{"compound": "vacuum-separated ZrO2 (001) slab containing 6 cation planes and constructed from the non-centrosymmetric orthorhombic structure (space group Pca2_1)", "system": "polar axis c, 1×2 cell, with 2 × (OH⁻ added on the positive face and H⁺ added on the negative face), doped with 1 N for O and 1 F for O per 53 Å² cell, dopants in the outermost cation layer at the polarization's negative face", "method": "LDA on r2SCAN+rVV10 geometries", "remark": "not checked against measurements", "solution energy of N taking up HF and NH3 and giving off H2O [eV per N]": 0.133}
{"compound": "a free-standing (111) film of 6 cation layers cut from monoclinic (P21/c) Hf0.5Zr0.5O2", "system": "Hf and Zr in alternate planes, bare, doped with 2 N for O and 1 O vacancy per 49 Å² cell, dopants in the middle layers", "method": "r2SCAN+rVV10", "remark": "not checked against measurements", "reaction energy for N doping by NH3 with H2O given off [eV per N]": 3.324, "magnitude of the doping-induced change in the vacuum-level step [eV]": 0.00}
{"compound": "unsupported (10-10) nanosheet of 6 cation layers taken from the wurtzite polymorph of ZnO (P6_3mc)", "system": "2×1 surface cell, unpassivated surfaces, 2 N_O and 1 V_O per 34 Å² supercell, dopants in the next-to-outermost cation layer", "method": "LDA on r2SCAN+rVV10 geometries", "remark": "not checked against measurements", "reaction energy for N doping by NH3 with H2O given off [eV per N]": 2.590, "change in E_vac(dopant side) − E_vac(far side) due to doping [eV]": -0.38}